Simulation summary

Ca3Ag3As2P [P-62c] by DFT (PBE) (remark: doubtful: it includes the strain energy of another functional's geometry) -> mixing energy relative to CaAgP and CaAgAs in the P-62m structure 0.853 meV per atom